First-principles data

Formula	Space group	System	Functional	Remark	Result
V_O in an Mo(110)/m-HfO2(010)/Mo(110) stack	-	in the m-HfO2 dielectric, 4.1 Å from the terminating plane of the electrode at interface 2, first shell of 4 Hf, density per area 9.4×10¹³ cm⁻²	LAK	one site in one model; only metastable here	electron transfer to the electrode from the defect (QTAIM/Bader), number of electrons 0.03
a-GaZnO (Ga:Zn = 5:1)	-	O atom (neighbours Ga at 1.80 Å (which has 4 O), Zn at 1.92 Å (4 O), Ga at 1.93 Å (5 O)), undefected host, quenched structure no. 6, broadening width 1 eV, energies corrected to reproduce the experimental peak in ZnO	r2SCAN with half a core hole	such values missed their lab check; a learned potential made the glass	O K-edge absorption onset at a cross section of 0.25 Mb 532.89 eV; intensity-weighted mean energy of the O K-edge absorption (528–548 eV) 539.47 eV; X-ray absorption peak energy Ep (O K edge, 1st of 2 peaks) 536.8 eV; O K-edge NEXAFS peak energy (2nd peak out of 2) 543.7 eV
gallium diffusion along the coincidence-site-lattice interface between rhodium (111) and titanium-terminated TiN(111)	-	domain-matched at 16:13 surface unit cells, 13.9° twist, TiN carrying strains of -0.4% and -0.4%	r²SCAN	this method missed its lab check; an idealized interface; metastable, as the host can rebuild around the defect	segregation energy referenced to the solute's lowest-energy site in bulk Rh (negative values favor segregation) -0.08 eV
gaseous SiF2(OSiMe3)	-	name: difluoro(trimethylsiloxo)silicon	binary-encounter-Bethe (BEB) theory on G0W0 levels//ωB97X-D3(BJ)	not checked against measurements	total electron-impact ionization cross section Q_ion(70 eV) 18.3 Å²; total electron-impact ionization cross section Q_ion(100 eV) 18.2 Å²; total electron-impact ionization cross section Q_ion(200 eV) 14.9 Å²; total electron-impact ionization cross section Q_ion(500 eV) 8.97 Å²; total electron-impact ionization cross section Q_ion(1000 eV) 5.50 Å²
aluminium arsenide (AlAs)	-	oxygen replacing arsenic, spin magnetic moments of 0 and 1 μB in charge states +1 and 0, respectively	r²SCAN	such values missed their lab check	lattice relaxation energy in charge state +1, starting from the relaxed structure of charge state 0 0.51 eV; S (q = +1, from the q = 0 geometry) 22; effective phonon energy at charge +1, +1/0 configuration coordinate 22 meV; lattice relaxation energy in charge state 0, starting from the relaxed structure of charge state +1 0.37 eV; S (q = 0, from the q = +1 geometry) 15; effective phonon energy at charge 0, +1/0 configuration coordinate 24 meV
wurtzite GaN	P63mc	B on Ga's site next to interstitial N, charge +1, Cs symmetry, local vibrational mode: the 3rd highest of 8	r²SCAN	-	¹¹B→¹⁰B isotope shift of the harmonic frequency for the defect's B atom 21.4 cm^-1
HfSSe on HfS2 with the Se plane at the interface (Se-Hf-S upward), midway between AbC AcB and AbC BaC stacking	-	site letters run upward, cations lowercase and anions uppercase, layers constrained to equal in-plane lattice constants	RPA@PBEsol on r2SCAN+rVV10 geometries	not checked against measurements; sensitive to the layer spacing, which this method didn't relax	ΔE vs. AbC AcB stacking 15.47 meV per unit cell
Cl-terminated Si(100)-(2×1) (one Cl per dimer atom)	-	etch step (*Si)2(*SiCl)CCl + HCl(g) → (*Si)2CHCl + *SiCl2 (HCl breaking the C-Si dimer bond; C in place of the reacting Si atom), simulation cell of 1.18 nm²	r2SCAN+rVV10	-	zero-point vibrational energy (ZPVE) correction to the barrier height from the adsorbed state -0.03 eV; ZPE correction to ETS (referenced to the separated reactants) -0.01 eV; vibrational zero-point correction to ΔE_ads of the unreacted molecule 0.02 eV; ZPE correction to the reaction energy (separated reactants → product) 0.18 eV